First-principles data

Hf₃Co₆Al₂In in Immm, no. 71; mBEEF (remark: doubtful: it includes the strain energy of another functional's geometry); energy of mixing ΔE_mix (reference states: HfCo₂Al and HfCo₂In, both in space group Fm3̄m) 4.654 meV/atom